Computed values

formula  space group  method  ρλ along the worst axis [×10⁻¹⁶ Ω m²]
Mg3RhAu  Cmcm  r2SCAN  21.8